Computed values

## Cu2HgTiS2Se2 in Fmm2
SevenNet-0 (machine-learned potential) results
shear modulus (Hill average): 15.13 GPa
Young's modulus (Hill average): 41.58 GPa
Poisson's ratio (Hill average): 0.374
longitudinal speed of sound in a polycrystal: 3.679 km/s
transverse speed of sound in a polycrystal: 1.651 km/s
elastic Debye temperature: 196.9 K

## ordered As2S1.5Te1.5, two-dimensional crystal, biaxially strained in plane by +1.5%
r²SCAN results
remark: doubtful
ionization potential: 6.16 eV

## CoPtCu5 in R3m, +2.4% biaxial strain in the (0001) plane
HSEsol results
density of states within about 0.2 eV of the Fermi level: 0.291 states/eV per atom
spin polarisation near the Fermi level: -18.93 %
largest spin moment on one atom: 2.211 μB
mean in-plane stress, positive in tension: 7.468 GPa

## Ba2SnTe3 in C2/c, +1.5% (001) biaxial strain, out-of-plane dimension fixed
AM05 results
hole mass (harmonic mean over directions): 1.116 m_e

## Ba2HfSe4 in I4/mmm
r²SCAN results
remark: doubtful
mean electron mass: 0.24 electron masses

## Ag2Zn3Al3 in R32
GGA-PBEsol results
lowest optical phonon at the zone centre (negative if imaginary): 63.89 cm⁻¹

## Fe6SiC2F6 in P-31m, at the lattice parameters of Ti6SiC2F6
DFT-LDA results
density of states within about 0.4 eV of the Fermi level: 1.113 states/eV per atom
spin polarisation near the Fermi level: -63.13 %
largest spin moment on one atom: 2.670 μB

## Cr2OSBr2 in Pmmn, external pressure of 1 GPa
GW (G0W0 from r2SCAN) results
theoretical band gap: 2.18 eV

## BaTi2O5 (barium dititanate) in C2/m, external pressure of 4 GPa
r²SCAN results
hole mass (harmonic mean over directions): 2.878 m_e

## MgRh6Cu in C2/m
PET-OMat-S (machine-learned potential) results
shear modulus (Hill average): 91.87 GPa
Young's modulus (Hill average): 238.2 GPa
Poisson's ratio (Hill average): 0.296
longitudinal speed of sound in a polycrystal: 5.516 km/s
transverse speed of sound in a polycrystal: 2.968 km/s
elastic Debye temperature: 409.0 K

## FeB (iron monoboride) in P-6m2
r²SCAN results
lattice constant a: 2.632 Å
lattice constant c: 2.673 Å
density: 6.900 g/cm³
mean distance to the nearest neighbour: 2.024 Å
shortest distance from B to its first shell of neighbours: 2.024 Å
longest distance from B to its first shell of neighbours: 2.024 Å
lab value: FeB (Pnma): density 6.75 g/cm³

## TiW2Se4Te2 in P3m1
HSE results
theoretical band gap: 0.00 eV